Rb$_{3}$Ag$_{3}$Sb$_{2}$ (R$\bar{3}$m); r2SCAN+rVV10; shear modulus 10 GPa; Young's modulus 26 GPa
ZrVSi (P4/nmm); r²SCAN; shear modulus 78 GPa; Young's modulus 201 GPa
LuPtIn (P$\bar{6}$2m); r²SCAN; shear modulus 40 GPa; Young's modulus 108 GPa
alpha-Sr$_{2}$CrO$_{4}$ (I4/mmm); r²SCAN; shear modulus 84 GPa; Young's modulus 212 GPa
TiTa$_{2}$Fe$_{8}$Al (P3m1); r²SCAN; shear modulus 94 GPa; Young's modulus 237 GPa
CuAuSn (I4/mmm); r2SCAN+rVV10; shear modulus 36.6 GPa; Young's modulus 99 GPa
scheelite-type potassium pertechnetate (I4$_{1}$/a); r²SCAN; shear modulus 13 GPa; Young's modulus 33 GPa
BaP2 (P21/c); r²SCAN; shear modulus 23 GPa; Young's modulus 57 GPa
Fe3C-type Pd$_{3}$Si; r²SCAN; shear modulus 48 GPa; Young's modulus 132 GPa
Fe$_{4}$Al$_{3}$Si (P4/mmm); GGA-PBEsol; shear modulus 123 GPa; Young's modulus 308 GPa
Zr2CdZn2 (P4/mbm); r²SCAN; shear modulus 55 GPa; Young's modulus 141 GPa
barium thiocyanate (C2/c); r²SCAN; shear modulus 10 GPa; Young's modulus 25 GPa